With DFT-PBEsol, we obtain for a Na substitutional on Ca (Na(Ca)) in CaSrSi₄ (space group No. 119) (1-in-5 replacement) a substitution energy of 1.8 eV.
With DFT-HSE06, we obtain for the (100) surface of MgLaRhGe2 (space group I-4m2) (12.5 Å film) a theoretical band gap of 0.0 eV.
Calculations on the (110) face of NiPt₄ (space group No. 87) (4.3 Å thick film) with PBEsol+DMFT yield a largest lasting moment of a d shell in the paramagnet of 0.569 μB, a largest instantaneous moment of a d shell of 1.077 μB and a mass enhancement of the quasiparticles of 1.291.
With N12-SX, we obtain for the (110) face of SrSiAs₂ (space group No. 122) (12.6 Å thick film) an electron affinity of 2.6 eV.